Calculations on a neutral Ge-on-Zr antisite (site 1 of 2) in La2Zr2GeO9 [C2/m] (28-atom cell) with r2SCAN50 yield a calculated widest band gap in the vicinity of the Fermi level of 8.402 eV and a calculated E_LUMO − E_HOMO of 8.402 eV.

Calculations on a gallium substitutional on silicon (site 2 of 3) in PtIr3Ca2Si4 [C222] (1/12 substitution) with HSE06 hybrid DFT yield a substitution energy of 0.45 eV.

With HSE06 hybrid DFT, we obtain for Al2MgBa [C2/m] a volume per atom of 29.7 A^3/atom.

With r2SCAN meta-GGA, we obtain for Au2Pd2Ti3Zr5 [Imm2] a transverse sound velocity vt of the polycrystalline aggregate of 2.099 km s⁻¹ and a Debye temperature from elastic wave velocities of 263.3 K.

With HSE06 hybrid DFT, we obtain for NiK4O4 [C2/m] a net magnetic moment μ of 0.22 Bohr magnetons per atom.

Calculations on a neutral S interstitial in Sc6ZrS8 [Fm-3m] (30-atom cell) with HSE06 hybrid DFT yield an electronic DOS in a window of about ±0.4 eV centered on the Fermi energy of 0.348 states/eV per atom.

With PET-OMAD-S (machine-learned potential), we obtain for RbKCs2Te4Se2 [Cm] (remark: doubtful: it relaxed to a cell whose proportions differ from the given one's by over 8%) a transverse sound velocity vt of the polycrystalline aggregate of 1.219 km s⁻¹ and a Debye temperature from elastic wave velocities of 120.4 K.

Calculations on a hydrogen substitutional on oxygen (site 2 of 2) in V2BiYO8 [I-4m2] (12.5% H doping) with r2SCAN+D3(BJ) (remark: doubtful: differences from other cells or methods may come from unequal k-meshes, smearings or other settings) yield a highest spin magnetic moment among all atomic sites of 0.692 μ_B.

With HISS, we obtain for Ga3RhLa [I4mm] an electronic DOS in a window of about ±0.2 eV centered on the Fermi energy of 0.464 states/eV per atom.

Calculations on the (10-10) face of Cu2Sb3 [R-3c] (8.1 Å thick film) with HISS (remark: doubtful: it includes the strain energy of another functional's geometry) yield a γ_surf of 0.42 J m-2.

With HSE06 hybrid DFT, we obtain for Mn6Sn2CN [C2/m] (remark: doubtful: it relaxed to a cell whose proportions differ from the given one's by over 8%) a formation energy per atom of -0.01 eV per atom.

With r2SCAN meta-GGA, we obtain for a two-dimensional (2D) nanosheet of MnCa2Br6 an IP of 6.87 eV.

Calculations on Cd substituting for Ag in K2AgSb [Cmcm] (1 in 8) with r2SCAN+D4 (remark: doubtful) yield a net spin magnetic moment per cell of 0.499 μ_B and a highest spin magnetic moment among all atomic sites of 0.042 μ_B.

Calculations on the (11-20) surface of YFeGe2 [R-3m] (6.0 Å film) with r2SCAN meta-GGA (remark: not the ground state; doubtful) yield a γ_surf of 1.14 J m-2.

With r2SCAN meta-GGA, we obtain for a two-dimensional (2D) nanosheet of niobium ditelluride an a of 3.713 Å, an average nearest-neighbour interatomic distance of 2.811 Å, an out-of-plane distance between the outermost atoms of 3.636 Å and an average bond length from Nb to its 6 closest atoms of 2.811 Å.

Calculations on the (1 1 0) face of In2Pd3Sb [Cmcm] (12.2 Å thick film) with DFT-LDA (remark: doubtful: it includes the strain energy of another functional's geometry) yield a γ_surf of 1.13 J m-2.

Calculations on Cd5STe4 [R3m] with SevenNet-0 (machine-learned potential) yield a volume per atom of 34.3 A^3/atom.

With rVV10, we obtain for a two-dimensional (2D) nanosheet of Mo2NbS2Se4 [Cm] (1L) a formation energy per atom of -0.68 eV per atom.

Calculations on Si substituting for C (site 2 of 4) in W2Mo5C7 [P-6m2] (4.76% Si) with r2SCAN+SOC yield an electronic DOS in a window of about ±0.4 eV centered on the Fermi energy of 0.217 states/eV per atom.

With DFT (PBEsol), we obtain for a germanium substitutional on platinum in Cu3Au-type SnPt3 (1/24 substitution) an electronic DOS in a window of about ±0.4 eV centered on the Fermi energy of 0.416 states/eV per atom.

With HSE06 hybrid DFT, we obtain for ZnCu2Br4 [I-42m] an a of 5.786 Å, a cell parameter along the c axis of 11.19 Å, a mass density of 4.541 g/cm^3, an average nearest-neighbour interatomic distance of 2.451 Å and a shortest interatomic contact of 2.437 Å.

Calculations on a gallium substitutional on tin in Sn2IrZr6 [P-62m] (1/6 substitution) with HSE06 hybrid DFT yield an electronic DOS in a window of about ±0.4 eV centered on the Fermi energy of 0.719 states/eV per atom.

Calculations on a neutral N interstitial in Ta2Nb4CN5 [P-6m2] (48-atom cell, from the pure elements) with vdW-DF3-opt2 (remark: doubtful: it includes the strain energy of another functional's geometry) yield a formation energy of 2.44 eV.

Calculations on FeSr2BaO5 [Immm] with HSE06 hybrid DFT yield a net magnetic moment μ of 0.44 Bohr magnetons per atom.